Relaxed structures from a DFT study of an In vacancy near the interface of Al2O3 on In-terminated InP(001)

They can include metastable forms and reference structures, such as a clean host or a free molecule. Learned potentials proposed many of the starting structures, and made any amorphous part.

A periodic cell (Al58H2In55O98P48, net moment 1 μB), relaxed in r2SCAN:
261
Lattice="11.8136 0 0 0 11.8136 0 0.3338 0.4991 31.6408" pbc="T T T"
In 6.454 5.717 0.003
In 0.501 0.152 0.065
O 7.899 10.87 0.093
In 8.993 3.069 0.154
In 2.756 3.324 0.222
In 11.512 6.307 0.162
In 6.072 0.058 0.416
In 8.928 9.247 0.895
In 2.932 9.109 0.999
P 4.519 4.767 1.55
P 7.414 1.794 1.702
P 10.293 4.665 1.698
P 1.543 1.731 1.82
P 1.359 7.424 1.844
P 7.317 7.503 1.758
P 10.644 10.799 1.86
P 4.556 10.658 2.032
In 8.967 0.326 3.211
In 11.828 3.217 3.196
In 5.9 3.292 3.15
In 3.069 6.091 3.224
In 8.85 6.114 3.254
In 0.048 9.127 3.316
In 2.979 0.349 3.387
In 5.979 9.007 3.368
P 4.545 1.795 4.75
P 1.551 4.643 4.699
P 7.388 4.66 4.745
P 10.364 7.6 4.72
P 7.504 10.588 4.691
P 10.369 1.799 4.758
P 4.426 7.602 4.792
P 1.556 10.577 4.795
In 6.004 0.244 6.188
In 11.843 0.267 6.201
In 3.014 3.206 6.23
In 0.079 6.149 6.182
In 5.953 6.143 6.243
In 8.932 9.107 6.213
In 8.889 3.232 6.25
In 3.005 9.118 6.287
P 1.527 1.724 7.688
P 7.449 1.711 7.715
P 4.487 4.666 7.72
P 10.404 4.706 7.699
P 1.508 7.632 7.72
P 7.44 7.644 7.693
P 4.51 10.609 7.706
P 10.393 10.588 7.695
In 8.929 0.238 9.195
In 2.994 0.253 9.179
In 5.978 3.194 9.196
In 11.865 3.198 9.172
In 3.006 6.149 9.165
In 8.944 6.2 9.184
In 5.972 9.117 9.184
In 11.848 9.122 9.204
P 1.516 4.697 10.644
P 7.502 4.676 10.643
P 4.495 7.607 10.636
P 4.477 1.718 10.655
P 10.422 1.705 10.672
P 10.38 7.672 10.724
P 1.488 10.627 10.687
P 7.451 10.575 10.672
In 5.98 0.257 12.13
In 3.006 3.224 12.093
In 6.033 6.166 12.103
In 2.969 9.077 12.057
In 8.979 3.207 12.152
In 11.864 6.151 12.158
In 8.905 9.16 12.232
In 11.83 0.253 12.258
P 4.534 4.668 13.537
P 4.468 10.509 13.492
P 7.454 1.758 13.567
P 1.503 7.672 13.632
P 1.513 1.86 13.68
P 10.572 4.561 13.703
P 7.5 7.558 13.666
P 10.272 10.693 13.796
In 3.019 11.997 14.938
P 0.161 3.134 14.972
In 3.044 6.123 14.957
In 5.929 9.074 14.993
In 5.971 3.201 15.06
In 8.931 5.937 15.113
In 11.701 9.025 15.119
In 8.848 0.52 15.347
P 1.575 4.4 16.21
P 4.699 1.403 16.4
P 1.375 10.678 16.424
P 4.566 7.485 16.521
P 7.24 10.652 16.468
P 7.537 4.434 16.68
P 10.443 7.356 16.676
In 9.005 2.287 17.598
In 3.053 2.773 17.599
In 2.858 8.96 17.557
In 8.826 9.066 17.571
In 6.407 6.332 17.945
In 0.423 5.818 17.986
O 1.366 7.674 18.357
In 6.049 12.061 18.424
H 10.291 3.093 18.452
O 7.308 8.041 18.63
O 1.514 1.919 18.78
In 1.161 11.67 18.762
O 7.782 1.278 19.092
O 4.384 3.289 19.109
O 2.714 10.258 19.244
O 8.596 10.198 19.389
O 3.4 5.99 19.626
O 4.298 0.656 19.74
O 0.628 4.627 19.786
O 5.619 10.193 19.841
Al 4.583 4.789 19.948
Al 0.845 8.293 19.88
Al 7.119 9.252 19.923
O 6.081 5.761 19.963
O 11.193 9.243 19.962
Al 1.07 2.917 20.164
Al 4.006 10.82 20.341
O 11.622 11.668 20.297
Al 10.049 10.68 20.355
Al 4.351 2.215 20.709
O 11.744 7.052 20.815
Al 7.945 1.411 20.888
O 11.396 2.471 20.98
O 2.238 8.308 21.005
O 6.229 2.164 21.068
Al 3.091 6.789 21.104
O 2.534 2.934 21.177
O 9.522 0.474 21.306
Al 0.419 5.482 21.329
O 7.119 8.213 21.401
O 4.71 3.988 21.546
Al 6.171 6.681 21.515
O 8.508 3.074 21.616
Al 10.804 8.411 21.632
O 9.472 9.663 21.729
Al 11.349 0.822 21.866
O 3.171 10.626 21.978
Al 10.224 3.255 22.086
Al 6.676 3.661 22.069
O 2.081 5.619 22.052
O 4.515 6.906 22.122
O 7.278 11.942 22.093
O 4.241 1.159 22.317
O 10.866 4.907 22.322
Al 3.025 4.058 22.549
O 6.884 5.421 22.543
Al 2.111 9.249 22.549
O 1.228 0.898 22.57
O 9.739 7.411 22.665
Al 8.339 8.603 22.741
O 0.288 9.12 22.657
Al 5.928 1.059 22.768
Al 8.904 11.488 22.992
Al 2.836 12.108 23.011
O 10.79 11.5 23.277
O 10.94 2.291 23.402
O 6.465 2.668 23.52
Al 10.19 6.007 23.615
O 1.562 3.733 23.736
O 2.808 8.083 23.728
O 4.094 4.738 23.838
O 8.433 10.002 23.921
Al 1.028 2.041 23.961
Al 3.759 6.551 23.951
Al 11.756 10.266 24.005
O 8.76 1.124 24.113
O 7.515 7.704 24.065
Al 7.179 5.998 24.238
O 1.772 10.346 24.216
O 8.882 5.182 24.424
O 2.764 1.242 24.539
O 6.091 0.43 24.552
O 11.658 6.354 24.561
Al 7.263 1.742 24.77
Al 1.125 5.098 24.855
O 5.237 6.814 24.867
Al 10.235 1.616 25.058
Al 2.357 8.957 25.211
Al 8.102 8.954 25.336
O 12.025 1.428 25.397
Al 4.976 4.581 25.372
O 6.725 4.754 25.409
O 2.561 5.95 25.364
O 10.951 9.564 25.401
O 6.297 9.565 25.604
O 9.391 7.595 25.762
O 10.155 3.309 25.947
Al 8.46 4.121 25.887
Al 11.31 7.766 25.862
Al 6.032 11.252 26.033
Al 3.657 1.406 26.062
O 4.564 2.98 26.113
Al 5.36 8.149 26.052
O 7.76 2.493 26.227
O 1.198 8.31 26.349
O 3.681 8.738 26.332
O 0.995 4.274 26.435
O 9.683 0.46 26.456
O 4.524 11.816 26.729
O 8.546 9.726 26.922
Al 10.223 10.522 26.881
Al 0.714 0.976 26.987
O 4.457 5.33 27.008
Al 2.579 5.082 27.135
Al 11.361 3.586 27.224
O 11.06 6.529 27.183
Al 9.294 6.642 27.241
O 6.535 7.45 27.239
O 12.026 11.173 27.225
O 2.353 1.443 27.301
O 8.62 5.04 27.427
O 6.895 12.083 27.388
Al 8.385 1.282 27.565
Al 2.56 8.089 27.727
Al 4.783 3.644 27.877
O 11.497 1.993 28.029
O 1.892 6.428 28.091
Al 5.525 6.324 28.262
Al 7.633 8.855 28.275
O 3.04 3.792 28.362
O 10.787 9.422 28.411
Al 12.054 6.132 28.548
O 4.127 7.555 28.519
Al 5.359 12.161 28.521
O 4.857 2.069 28.601
O 6.136 4.621 28.626
O 6.07 9.684 28.644
O 8.55 2.671 28.737
O 8.818 7.469 28.669
O 11.645 4.427 28.804
O 1.974 9.527 28.836
Al 0.381 10.371 28.764
Al 3.039 1.921 28.933
Al 7.864 4.248 28.9
O 9.194 12.114 29.005
O 3.664 11.945 29.329
Al 10.628 1.231 29.408
Al 5.14 8.552 29.57
Al 9.999 8.401 29.679
O 11.446 7.106 29.801
O 8.462 9.542 29.778
O 6.085 7.084 29.925
O 11.77 11.72 29.887
Al 2.995 10.503 29.962
Al 8.027 11.214 29.982
O 6.431 12.04 30.003
O 1.719 2.158 30.139
Al 0.551 3.502 30.166
O 8.111 4.833 30.603
O 10.893 2.492 30.716
O 4.137 9.369 30.71
H 4.274 3.02 30.855
O 1.27 4.753 31.18
O 10.386 8.464 31.428
O 2.091 10.845 31.423

A periodic cell (Al58H2In55O98P48, net moment 1 μB), relaxed in r2SCAN:
261
Lattice="11.8136 0 0 0 11.8136 0 0.3338 0.4991 31.6408" pbc="T T T"
In 6.449 5.71 0.003
In 0.516 0.127 0.073
In 8.987 3.048 0.149
O 7.905 10.836 0.104
In 2.761 3.292 0.231
In 11.497 6.29 0.166
In 6.077 0.02 0.434
In 8.929 9.218 0.922
In 2.943 9.07 0.997
P 4.537 4.724 1.568
P 7.433 1.753 1.717
P 10.305 4.624 1.712
P 1.571 1.682 1.841
P 7.332 7.462 1.791
P 1.371 7.384 1.85
P 10.667 10.752 1.879
P 4.571 10.605 2.054
In 8.99 0.281 3.229
In 5.921 3.248 3.171
In 11.845 3.165 3.211
In 3.079 6.043 3.238
In 8.866 6.063 3.285
In 0.067 9.077 3.342
In 2.999 0.289 3.425
In 5.993 8.96 3.404
P 1.58 4.578 4.72
P 7.537 10.535 4.719
P 4.579 1.739 4.782
P 10.403 1.733 4.787
P 7.413 4.598 4.785
P 4.446 7.535 4.82
P 10.397 7.538 4.757
P 1.584 10.502 4.842
In 6.051 0.193 6.226
In 11.878 0.201 6.246
In 0.108 6.069 6.216
In 8.961 9.051 6.246
In 3.044 3.145 6.267
In 8.926 3.162 6.282
In 5.967 6.079 6.282
In 3.024 9.02 6.342
P 1.556 1.668 7.73
P 10.444 4.621 7.747
P 7.475 7.571 7.724
P 4.551 10.535 7.713
P 10.438 10.505 7.748
P 7.509 1.647 7.776
P 4.519 4.596 7.781
P 1.562 7.485 7.791
In 3.053 0.183 9.187
In 11.905 3.131 9.249
In 8.964 6.109 9.214
In 5.995 9.042 9.202
In 11.887 8.992 9.229
In 9.013 0.183 9.267
In 6.034 3.143 9.251
In 3.02 5.986 9.313
P 1.554 10.508 10.635
P 4.521 1.665 10.666
P 7.537 4.635 10.742
P 4.539 7.524 10.678
P 7.496 10.497 10.678
P 10.527 1.626 10.791
P 10.444 7.506 10.768
P 1.577 4.473 10.859
In 6.015 0.191 12.106
In 3.03 9.024 12.071
In 9.036 3.139 12.205
In 6.011 6.101 12.211
In 8.941 9.032 12.181
In 11.934 6.03 12.278
In 0.271 11.992 12.329
In 3.024 2.888 12.381
P 4.404 10.596 13.491
P 7.413 1.787 13.584
P 4.449 4.646 13.63
P 10.34 10.578 13.647
P 7.486 7.585 13.712
P 1.495 7.68 13.658
P 10.498 4.543 13.932
In 2.751 0.616 14.37
In 8.963 0.418 15.039
In 2.905 6.092 15.042
In 5.941 9.234 14.974
In 5.877 3.17 15.129
P 11.82 3.249 15.248
In 11.746 9.096 15.163
In 8.913 6.084 15.277
P 1.408 10.954 16.194
P 4.452 1.413 16.294
P 4.494 7.639 16.422
P 7.292 10.877 16.44
P 1.281 4.642 16.535
P 10.446 1.988 16.573
P 7.321 4.625 16.686
P 10.446 7.518 16.775
In 2.882 9.28 17.342
In 8.758 9.188 17.531
In 2.974 2.92 17.581
In 6.201 6.523 17.951
In 0.309 0.505 18.093
In 8.775 3.138 18.214
O 1.443 8.027 18.282
In 5.986 0.422 18.391
In 0.351 6.256 18.468
O 7.223 8.176 18.571
O 1.475 2.063 18.774
O 7.764 1.464 19.099
O 4.361 3.343 19.088
O 2.601 10.226 19.25
H 9.584 4.184 19.328
O 8.553 10.287 19.354
O 3.316 6.012 19.623
O 4.263 0.72 19.702
Al 1.278 9.049 19.696
O 5.56 10.279 19.79
O 0.647 4.636 19.879
Al 4.533 4.838 19.949
O 6.008 5.848 19.942
Al 7.065 9.342 19.91
O 11.388 9.388 19.987
O 11.445 11.851 19.995
Al 1.062 2.959 20.216
Al 10.044 10.691 20.291
Al 3.914 10.883 20.276
O 11.657 6.971 20.595
Al 4.315 2.256 20.703
Al 7.908 1.438 20.92
O 11.35 2.502 20.983
O 2.213 8.351 21.046
O 6.193 2.194 21.076
Al 3.022 6.822 21.105
O 2.535 2.952 21.203
O 9.475 0.475 21.311
Al 0.374 5.52 21.374
O 7.092 8.258 21.364
O 4.69 4.028 21.538
Al 6.135 6.732 21.514
Al 10.91 8.372 21.479
O 9.509 9.575 21.582
O 8.471 3.078 21.671
Al 11.315 0.825 21.754
O 3.115 10.662 21.942
Al 10.195 3.281 22.121
Al 6.629 3.688 22.09
O 2.043 5.667 22.101
O 4.47 6.917 22.109
O 7.245 11.967 22.099
O 4.213 1.177 22.298
O 10.854 4.914 22.38
O 1.181 0.921 22.509
O 6.849 5.453 22.527
Al 2.998 4.09 22.563
O 9.809 7.412 22.612
Al 2.107 9.263 22.59
Al 8.41 8.588 22.656
O 0.291 9.064 22.659
Al 5.887 1.072 22.775
Al 8.895 11.529 22.981
Al 2.793 12.142 22.963
O 10.796 11.477 23.171
O 10.909 2.319 23.431
O 6.422 2.681 23.535
Al 10.173 6.045 23.636
O 1.545 3.734 23.737
O 4.09 4.747 23.842
O 2.829 8.111 23.757
O 8.484 9.999 23.84
Al 0.965 2.047 23.929
Al 3.76 6.567 23.951
O 7.558 7.715 24.003
Al 11.719 10.238 23.956
O 8.75 1.125 24.128
Al 7.144 6.03 24.23
O 1.738 10.347 24.208
O 8.858 5.202 24.427
O 2.728 1.233 24.512
O 6.075 0.438 24.551
O 11.656 6.368 24.577
Al 7.245 1.75 24.769
O 5.264 6.855 24.828
Al 1.115 5.108 24.853
Al 10.214 1.649 25.082
Al 2.351 8.984 25.227
Al 8.126 8.966 25.272
O 12.004 1.42 25.387
Al 4.97 4.532 25.36
O 6.707 4.761 25.393
O 2.556 5.956 25.362
O 10.944 9.576 25.39
O 6.316 9.574 25.567
O 9.399 7.595 25.738
Al 8.442 4.138 25.881
Al 11.315 7.773 25.86
Al 3.636 1.381 26.035
O 10.143 3.326 25.967
Al 5.366 8.17 26.033
Al 6.029 11.252 26.029
O 4.557 2.947 26.105
O 7.752 2.503 26.221
O 3.685 8.748 26.339
O 0.989 4.278 26.433
O 1.197 8.324 26.362
O 9.675 0.472 26.468
O 4.514 11.803 26.717
O 8.548 9.729 26.882
Al 10.222 10.527 26.87
Al 0.706 0.972 26.973
O 4.456 5.312 26.983
Al 2.576 5.079 27.125
Al 11.362 3.591 27.232
O 11.056 6.536 27.185
Al 9.289 6.647 27.222
O 6.526 7.453 27.223
O 12.019 11.172 27.227
O 2.347 1.429 27.289
O 8.599 5.053 27.424
O 6.888 12.085 27.387
Al 8.376 1.291 27.573
Al 2.564 8.082 27.727
Al 4.777 3.63 27.872
O 11.502 1.991 28.029
O 1.892 6.422 28.087
Al 5.521 6.318 28.242
Al 7.63 8.865 28.241
O 3.035 3.782 28.349
O 10.782 9.42 28.406
Al 12.053 6.133 28.546
O 4.126 7.537 28.518
Al 5.358 12.149 28.525
O 4.854 2.058 28.604
O 6.122 4.619 28.622
O 8.812 7.475 28.647
O 6.056 9.682 28.611
O 8.525 2.678 28.737
O 11.649 4.427 28.813
O 1.975 9.517 28.84
Al 0.383 10.359 28.758
Al 3.035 1.907 28.921
Al 7.852 4.256 28.898
O 9.194 12.126 29.019
O 3.66 11.931 29.323
Al 10.647 1.215 29.41
Al 5.147 8.543 29.556
Al 9.986 8.398 29.669
O 8.451 9.543 29.749
O 11.452 7.106 29.804
O 6.093 7.079 29.918
O 11.781 11.702 29.893
Al 3 10.489 29.964
Al 8.036 11.211 29.99
O 6.431 12.022 30.014
O 1.723 2.144 30.138
Al 0.556 3.49 30.168
O 8.107 4.826 30.609
O 10.897 2.479 30.715
O 4.15 9.357 30.705
H 4.278 3.008 30.852
O 1.274 4.726 31.2
O 10.353 8.435 31.425
O 2.106 10.821 31.433

A periodic cell (Al58H2In55O98P48, charge +1), relaxed in r2SCAN:
261
Lattice="11.8136 0 0 0 11.8136 0 0.3338 0.4991 31.6408" pbc="T T T"
In 6.443 5.683 0.004
In 0.49 0.124 0.063
O 7.879 10.831 0.095
In 8.971 3.023 0.157
In 2.735 3.274 0.223
In 11.491 6.255 0.165
In 6.044 11.818 0.415
In 8.89 9.194 0.889
In 2.911 9.056 0.991
P 4.502 4.71 1.557
P 7.396 1.732 1.71
P 10.275 4.605 1.714
P 1.52 1.68 1.832
P 1.343 7.368 1.849
P 7.294 7.447 1.782
P 10.623 10.731 1.859
P 4.537 10.595 2.045
In 8.938 0.243 3.211
In 11.789 3.14 3.215
In 5.87 3.22 3.151
In 3.039 6.017 3.232
In 8.821 6.039 3.265
In 11.827 9.056 3.318
In 2.945 0.274 3.391
In 5.946 8.936 3.388
P 1.525 4.556 4.72
P 10.341 7.517 4.736
P 7.478 10.507 4.72
P 4.513 1.717 4.762
P 10.336 1.698 4.784
P 7.356 4.577 4.761
P 4.399 7.517 4.816
P 1.525 10.494 4.81
In 5.955 0.152 6.196
In 11.807 0.16 6.225
In 11.858 6.054 6.192
In 8.896 9.003 6.23
In 2.977 3.106 6.252
In 8.835 3.122 6.256
In 5.917 6.047 6.263
In 2.966 9.024 6.298
P 1.505 1.599 7.724
P 7.377 1.619 7.75
P 10.365 4.587 7.7
P 1.484 7.522 7.743
P 7.41 7.536 7.731
P 4.476 10.504 7.732
P 10.371 10.454 7.736
P 4.442 4.576 7.755
In 5.895 3.09 9.24
In 11.834 3.092 9.164
In 2.97 6.054 9.211
In 8.902 6.051 9.191
In 5.916 8.995 9.206
In 11.823 8.973 9.244
In 2.953 11.921 9.224
In 8.861 11.92 9.172
P 10.371 1.574 10.627
P 4.372 1.628 10.726
P 1.465 4.585 10.674
P 7.417 4.589 10.69
P 4.457 7.503 10.713
P 7.405 10.447 10.693
P 10.398 7.438 10.758
P 1.497 10.423 10.758
In 8.904 3.051 12.071
In 8.871 8.928 12.136
In 5.901 11.946 12.114
In 2.908 3.157 12.188
In 5.932 6.035 12.205
In 2.918 8.852 12.237
In 11.772 11.909 12.164
In 11.894 5.987 12.292
P 7.413 1.641 13.534
P 4.369 10.483 13.549
P 10.333 10.378 13.636
P 1.236 1.774 13.693
P 10.46 4.309 13.748
P 4.419 4.575 13.666
P 7.491 7.451 13.706
P 1.58 7.325 13.899
In 2.947 0.251 14.982
In 5.918 3.054 15.034
In 5.965 9.105 14.99
In 8.915 12.02 14.976
P 11.806 3.078 15.1
In 11.832 8.932 15.131
In 8.925 5.853 15.202
In 2.974 5.655 15.539
P 10.485 1.724 16.353
P 1.387 10.683 16.424
P 7.257 10.783 16.447
P 4.531 1.52 16.493
P 4.601 7.514 16.465
P 7.331 4.508 16.669
P 10.423 7.381 16.714
In 3.038 3.351 17.471
In 2.98 9.052 17.476
In 8.799 9.146 17.526
In 6.327 6.471 17.998
In 0.398 0.599 18.087
In 8.88 2.999 18.058
In 6.028 0.415 18.446
O 1.423 7.977 18.42
O 1.457 2.343 18.551
O 7.331 8.136 18.634
In 11.841 6.477 18.669
O 7.835 1.434 19.069
O 4.41 3.397 19.082
H 9.843 4.019 19.08
O 2.724 10.162 19.297
O 8.654 10.282 19.325
O 3.436 6.08 19.64
O 4.292 0.721 19.727
O 0.649 4.795 19.824
Al 1.329 9.106 19.77
O 5.662 10.316 19.799
Al 7.161 9.355 19.93
Al 4.606 4.869 19.977
O 6.112 5.832 19.988
O 11.531 11.922 19.977
Al 1.091 3.088 20.107
O 11.437 9.439 20.058
Al 10.11 10.759 20.297
Al 3.998 10.886 20.318
Al 4.342 2.29 20.673
O 11.57 7.019 20.71
Al 7.966 1.477 20.9
O 11.422 2.592 20.938
O 6.244 2.225 21.035
O 2.543 3.017 21.128
Al 3.076 6.855 21.12
O 2.214 8.357 21.112
O 9.547 0.528 21.29
Al 0.399 5.568 21.419
O 7.132 8.289 21.389
Al 6.183 6.758 21.547
O 8.523 3.124 21.624
O 4.72 4.034 21.551
Al 10.912 8.464 21.574
O 9.51 9.667 21.617
Al 11.372 0.915 21.781
O 3.181 10.675 21.977
Al 10.24 3.324 22.094
Al 6.672 3.716 22.074
O 2.076 5.691 22.086
O 4.515 6.951 22.133
O 7.3 11.993 22.061
O 4.251 1.232 22.285
O 10.871 4.955 22.403
O 1.243 0.951 22.5
Al 3.026 4.107 22.55
O 6.883 5.471 22.551
Al 2.146 9.292 22.644
Al 5.935 1.096 22.745
O 9.819 7.488 22.677
Al 8.411 8.636 22.699
O 0.326 9.109 22.715
Al 2.85 0.365 22.962
Al 8.948 11.532 22.961
O 10.842 11.506 23.173
O 10.958 2.304 23.363
O 6.481 2.692 23.504
O 1.568 3.761 23.723
Al 10.185 6.093 23.67
O 4.108 4.768 23.84
O 2.864 8.134 23.794
Al 1.024 2.064 23.931
O 8.495 10.036 23.873
Al 3.783 6.585 23.977
O 7.557 7.743 24.026
Al 11.763 10.292 24.004
O 8.789 1.144 24.095
O 1.784 10.379 24.246
Al 7.159 6.05 24.256
O 8.876 5.232 24.442
O 6.108 0.448 24.52
O 2.761 1.275 24.505
O 11.688 6.395 24.581
Al 7.283 1.756 24.748
Al 1.137 5.124 24.861
O 5.285 6.855 24.859
Al 10.243 1.649 25.058
Al 2.384 9.01 25.264
Al 8.14 8.988 25.298
O 12.029 1.426 25.368
Al 4.984 4.563 25.368
O 6.726 4.763 25.4
O 2.579 5.965 25.373
O 10.965 9.602 25.409
O 6.328 9.589 25.581
O 9.423 7.611 25.739
O 10.17 3.332 25.927
Al 8.461 4.142 25.876
Al 11.342 7.799 25.874
Al 3.651 1.412 26.04
Al 6.038 11.273 26.007
O 4.57 2.973 26.104
Al 5.388 8.182 26.057
O 7.776 2.503 26.207
O 9.691 0.478 26.447
O 1.006 4.283 26.431
O 1.221 8.342 26.38
O 3.712 8.761 26.372
O 4.524 11.822 26.696
O 8.564 9.735 26.905
Al 10.233 10.54 26.888
Al 0.715 0.988 26.971
O 4.473 5.328 26.997
Al 2.595 5.088 27.136
Al 11.366 3.604 27.22
O 11.079 6.547 27.182
Al 9.313 6.65 27.22
O 6.551 7.459 27.237
O 12.031 11.189 27.235
O 2.355 1.452 27.283
O 8.634 5.049 27.421
O 6.894 12.095 27.37
Al 8.388 1.288 27.554
Al 2.583 8.089 27.752
Al 4.795 3.644 27.874
O 11.499 2.003 28.016
O 1.908 6.428 28.096
Al 5.542 6.324 28.256
Al 7.65 8.856 28.259
O 3.052 3.794 28.359
O 10.801 9.423 28.414
Al 12.069 6.139 28.547
O 4.144 7.542 28.539
Al 5.364 12.163 28.51
O 4.863 2.068 28.594
O 6.15 4.621 28.618
O 8.835 7.47 28.65
O 6.086 9.679 28.638
O 8.565 2.673 28.723
O 11.648 4.436 28.804
O 1.988 9.528 28.848
Al 0.396 10.371 28.764
Al 3.042 1.923 28.922
Al 7.878 4.249 28.893
O 9.192 12.109 28.995
O 3.667 11.943 29.314
Al 10.628 1.229 29.392
Al 5.164 8.547 29.577
Al 10.009 8.389 29.675
O 11.478 7.117 29.805
O 8.477 9.537 29.768
O 6.11 7.078 29.928
O 11.768 11.718 29.887
Al 3.013 10.503 29.967
Al 8.029 11.204 29.977
O 6.433 12.033 29.995
O 1.719 2.156 30.131
Al 0.54 3.491 30.161
O 8.11 4.808 30.61
O 10.884 2.48 30.709
O 4.159 9.37 30.714
H 4.266 2.961 30.88
O 1.254 4.728 31.198
O 10.338 8.391 31.44
O 2.099 10.83 31.427
